Calculated properties

hybrid DFT (HSE06) run on ordered Ba0.8Ca0.2F2 (I4/m), neutral vacancy on the fluorine sublattice (V_F) (7-fold site), supercell of 30 atoms finished: mean outward shift of the defect site's first shell of neighbours = -0.003 Å, largest shift of a host atom = 0.115 Å
DFT (r2SCAN) run on Zr4InN (P2/m), neutral N vacancy, 24-atom cell finished: mean outward shift of the defect site's first shell of neighbours = 0.038 Å, largest shift of a host atom = 0.073 Å
DFT (r2SCAN) run on Ga3Al3PAs5 (P1), neutral antisite gallium on the aluminum sublattice (Ga_Al) (site 2 of 3), supercell of 24 atoms finished: mean outward shift of the defect site's first shell of neighbours = 0.003 Å, largest shift of a host atom = 0.005 Å
DFT (r2SCAN) run on CsKZnSn (Ama2), neutral Cs vacancy, 32-atom cell finished: mean outward shift of the defect site's first shell of neighbours = -0.305 Å, largest shift of a host atom = 2.843 Å
DFT (r2SCAN) run on Zr2SnSiTe2 (P-4m2), neutral Sn vacancy, 24-atom cell finished: mean outward shift of the defect site's first shell of neighbours = -0.052 Å, largest shift of a host atom = 0.080 Å
DFT (r2SCAN) run on SnGe3 (P3m1), neutral Sn-on-Ge antisite (site 5 of 6), 32-atom cell finished: mean outward shift of the defect site's first shell of neighbours = 0.110 Å, largest shift of a host atom = 0.129 Å
DFT (r2SCAN) run on Nb2Ru3Ni3Al4 (P1), neutral Ni-on-Ru antisite (site 2 of 3), 36-atom cell finished: mean outward shift of the defect site's first shell of neighbours = -0.017 Å, largest shift of a host atom = 0.099 Å
DFT (r2SCAN) run on MgZn3S2Te2 (Pm), neutral Zn vacancy (site 2 of 3), 32-atom cell finished: mean outward shift of the defect site's first shell of neighbours = 0.056 Å, largest shift of a host atom = 0.168 Å
DFT (PBEsol) run on CoNiGe (Pmc21), neutral vacancy on the nickel sublattice (V_Ni) (next to 4 Co, 5 Ge and 4 Ni), supercell of 24 atoms finished: mean outward shift of the defect site's first shell of neighbours = -0.032 Å, largest shift of a host atom = 0.229 Å
DFT (r2SCAN) run on Ir7Cu (Fm-3m), neutral Ir-on-Cu antisite, 32-atom cell finished: mean outward shift of the defect site's first shell of neighbours = -0.001 Å, largest shift of a host atom = 0.002 Å
DFT (PBEsol) run on GeSi2 (P21/m), neutral Si-on-Ge antisite (next to 4 Si), 48-atom cell finished: mean outward shift of the defect site's first shell of neighbours = -0.037 Å, largest shift of a host atom = 0.040 Å
DFT (r2SCAN) run on β-cobalt sulfate, neutral vacancy on the oxygen sublattice (V_O) (1-fold site), supercell of 48 atoms (remark: not the ground state) finished: mean outward shift of the defect site's first shell of neighbours = -0.079 Å, largest shift of a host atom = 0.241 Å
DFT (r2SCAN) run on YAu2Al4Si (P4/nmm), neutral antisite gold on the silicon sublattice (Au_Si), supercell of 32 atoms finished: mean outward shift of the defect site's first shell of neighbours = 0.046 Å, largest shift of a host atom = 0.077 Å
DFT (r2SCAN) run on YScAlN3 (P3m1), neutral vacancy on the scandium sublattice (V_Sc) (site 1 of 2), supercell of 48 atoms finished: mean outward shift of the defect site's first shell of neighbours = 0.124 Å, largest shift of a host atom = 0.178 Å
DFT (r2SCAN) run on ZrCo4Pd (F-43m), neutral Pd vacancy, 24-atom cell finished: mean outward shift of the defect site's first shell of neighbours = 0.011 Å, largest shift of a host atom = 0.048 Å
DFT (r2SCAN) run on PdAgCu4Sn2 (Pm), neutral antisite tin on the copper sublattice (Sn_Cu) (site 1 of 4), supercell of 32 atoms finished: mean outward shift of the defect site's first shell of neighbours = 0.111 Å, largest shift of a host atom = 0.324 Å
DFT (r2SCAN) run on TaNbSn (I4mm), neutral antisite niobium on the tantalum sublattice (Nb_Ta), supercell of 27 atoms finished: mean outward shift of the defect site's first shell of neighbours = 0.002 Å, largest shift of a host atom = 0.009 Å
DFT (r2SCAN) run on VPt5Ni6 (Immm), neutral vacancy on the nickel sublattice (v_Ni) (next to 4 Ni, 6 Pt and 2 V), supercell of 36 atoms finished: mean outward shift of the defect site's first shell of neighbours = -0.034 Å, largest shift of a host atom = 0.096 Å
DFT (r2SCAN) run on KInW2O8 (P-3m1), neutral O vacancy (1-fold site), 36-atom cell finished: mean outward shift of the defect site's first shell of neighbours = 0.319 Å, largest shift of a host atom = 0.319 Å
DFT (r2SCAN) run on AgCu3V4O12 (Im-3), neutral antisite silver on the vanadium sublattice (Ag_V), supercell of 40 atoms finished: mean outward shift of the defect site's first shell of neighbours = 0.217 Å, largest shift of a host atom = 0.226 Å
DFT (r2SCAN) run on Ba2Pd4ZnAs3 (P-4m2), neutral Zn-on-As antisite (4-fold site), 30-atom cell finished: mean outward shift of the defect site's first shell of neighbours = 0.065 Å, largest shift of a host atom = 0.096 Å
DFT (r2SCAN) run on B2 RhGa (Pm-3m), neutral vacancy on the gallium sublattice (V_Ga), supercell of 32 atoms finished: mean outward shift of the defect site's first shell of neighbours = 0.048 Å, largest shift of a host atom = 0.098 Å
DFT (r2SCAN) run on Ti2MoBi (P4/mmm), neutral vacancy on the bismuth sublattice (V_Bi), supercell of 32 atoms finished: mean outward shift of the defect site's first shell of neighbours = -0.050 Å, largest shift of a host atom = 0.142 Å
DFT (r2SCAN) run on ordered Sn0.375Ge0.25Si0.375 (P3m1), neutral antisite silicon on the germanium sublattice (Si_Ge) (next to 4 Si), supercell of 32 atoms finished: mean outward shift of the defect site's first shell of neighbours = -0.042 Å, largest shift of a host atom = 0.045 Å
DFT (r2SCAN) run on Y3PBi2 (P-3m1), neutral vacancy on the phosphorus sublattice (V_P), supercell of 24 atoms finished: mean outward shift of the defect site's first shell of neighbours = 0.088 Å, largest shift of a host atom = 0.091 Å
DFT (r2SCAN) run on WSi2C3 (P3m1), neutral vacancy on the carbon sublattice (V_C) (next to 4 Si), supercell of 24 atoms finished: mean outward shift of the defect site's first shell of neighbours = 0.219 Å, largest shift of a host atom = 0.625 Å
DFT (r2SCAN) run on Rb2PdF3Br (Amm2), neutral vacancy on the palladium sublattice (V_Pd), supercell of 28 atoms finished: mean outward shift of the defect site's first shell of neighbours = 0.418 Å, largest shift of a host atom = 0.854 Å
DFT (r2SCAN) run on SrMnNiGe2 (I-4m2), neutral vacancy on the nickel sublattice (V_Ni), supercell of 25 atoms finished: mean outward shift of the defect site's first shell of neighbours = 0.069 Å, largest shift of a host atom = 0.099 Å
DFT (r2SCAN) run on HfZr2Zn3 (P4/mmm), neutral antisite zirconium on the hafnium sublattice (Zr_Hf), supercell of 24 atoms finished: mean outward shift of the defect site's first shell of neighbours = 0.026 Å, largest shift of a host atom = 0.026 Å
DFT (r2SCAN) run on TaVMo8Si6 (C2), neutral Si vacancy (next to 8 Mo, 1 Ta and 1 V), 32-atom cell finished: mean outward shift of the defect site's first shell of neighbours = -0.037 Å, largest shift of a host atom = 0.162 Å
DFT (r2SCAN) run on Hf4Ti2CN5 (P3m1), neutral vacancy on the hafnium sublattice (V_Hf) (site 4 of 4), supercell of 48 atoms finished: mean outward shift of the defect site's first shell of neighbours = 0.088 Å, largest shift of a host atom = 0.148 Å
DFT (r2SCAN) run on Nb14VSn (P4/mmm), neutral Nb vacancy (site 1 of 5), 32-atom cell finished: mean outward shift of the defect site's first shell of neighbours = -0.093 Å, largest shift of a host atom = 0.113 Å